DFT results

| crystal | system | method | remark | number of free carriers per dopant in the host's bands |
|---|---|---|---|---|
| 2H-MoS2 (P63/mmc) with Br on 1.56% of the S sites (5.8×10²⁰ cm⁻³) | bulk layered crystal, periodic array of neutral dopants, at the undoped r2SCAN+rVV10 lattice, site symmetry m, no spin-orbit coupling | r2SCAN on r2SCAN+rVV10 geometries | not checked against measurements; another form is close in energy, and other methods may prefer it; one dopant per cell can't show mixed charge states | 0.00 |
| Si_P-doped InAlP2 (P-4m2) at 1.56% site fraction, 3.4×10²⁰ Si/cm³ | ordered alloy phase, periodic dopants in the neutral charge state, undoped r2SCAN lattice vectors, spin-orbit effects omitted | TASK on r2SCAN geometries | not checked against measurements; one dopant per cell can't show mixed charge states | 0.00 |
| InAs (F-43m) with Ga replacing 1.56% of the In atoms (2.8×10²⁰ cm⁻³) | non-SOC calculation, ordered array of charge-neutral dopants, undoped r2SCAN+rVV10 cell parameters | r²SCAN | not checked against measurements | 0.00 |
| cubic BN (F-43m) with Si/(Si+N) = 1.56% (1.3×10²¹ cm⁻³) | ordered neutral dopants, r2SCAN lattice parameters of the pristine host, site symmetry 3m, spin-orbit coupling neglected | r²SCAN | not checked against measurements; another form is close in energy, and other methods may prefer it; one dopant per cell can't show mixed charge states | 0.00 |
| HfS2 (P-3m1) with As on 5.56% of the S sites (1.7×10²¹ cm⁻³) | bulk layered crystal, periodic array of neutral dopants, at the undoped r2SCAN+rVV10 lattice, no spin-orbit coupling | HSE06 on r2SCAN+rVV10 geometries | not checked against measurements; one dopant per cell can't show mixed charge states | 0.00 |
| nitrogen-doped 2H-MoTe2 (P63/mmc) at a doping level of 4.1×10²⁰ atoms/cm³ (1.56% Te-site substitution) | non-SOC calculation, bulk layered phase, ordered array of charge-neutral dopants, undoped lattice constants from r2SCAN+rVV10 | LAK on r2SCAN+rVV10 geometries | not checked against measurements; one dopant per cell can't show mixed charge states | 0.00 |
| diamond (Fd-3m) with N on 3.12% of the C sites (5.5×10²¹ cm⁻³) | periodic array of neutral dopants, at the undoped r2SCAN lattice, site symmetry 3m, no spin-orbit coupling | r²SCAN | not checked against measurements; one dopant per cell can't show mixed charge states | 0.00 |
| 2H-MoS2 (P63/mmc) with O on 2.08% of the S sites (7.7×10²⁰ cm⁻³) | bulk layered crystal, periodic array of neutral dopants, at the undoped r2SCAN+rVV10 lattice, no spin-orbit coupling | LAK on r2SCAN+rVV10 geometries | not checked against measurements | 0.00 |
| 4H polytype of SiC (P6₃mc) in which cadmium occupies 1.56% of the carbon sites (7.6×10²⁰ dopants per cm³) | neutral dopant in a periodic supercell, hexagonal site with 4 Si neighbors, undoped r2SCAN lattice parameters, 3m site symmetry, without SOC | HSE06 on r2SCAN geometries | not checked against measurements; one dopant per cell can't show mixed charge states | 0.00 |
| InP (F-43m) with B replacing 3.12% of the In atoms (6.1×10²⁰ cm⁻³) | non-SOC calculation, ordered array of charge-neutral dopants, undoped r2SCAN+rVV10 cell parameters | r²SCAN | not checked against measurements | 0.00 |
| fluorine-doped 2H-MoS2 (P63/mmc) at a doping level of 3.7×10²⁰ atoms/cm³ (1% S-site substitution) | bulk vdW solid, neutral dopant array, undoped-host lattice parameters from r2SCAN+rVV10, site point group m, SOC off | LAK on r2SCAN+rVV10 geometries | not checked against measurements; another form is close in energy, and other methods may prefer it; one dopant per cell can't show mixed charge states | 0.00 |
| GaP (F-43m) with O replacing 3.12% of the P atoms (7.7×10²⁰ cm⁻³) | periodically repeated neutral dopants, lattice constants fixed at the undoped r2SCAN values, no SOC | r²SCAN | not checked against measurements; one dopant per cell can't show mixed charge states | 0.00 |
| GaN (P63mc) at a doping level of 2.7×10²¹ cm⁻³ (6.25% substitution of N by P) | periodically repeated neutral dopants, lattice constants fixed at the undoped r2SCAN values, no SOC | r²SCAN | not checked against measurements | 0.00 |
| O-substituted 3C-SiC (F-43m, 1.56% of the Si sublattice, dopant concentration 7.6×10²⁰ cm⁻³) | periodic neutral dopants on C2v sites, pristine r2SCAN cell, no SOC | LAK on r2SCAN geometries | not checked against measurements; one dopant per cell can't show mixed charge states | 0.00 |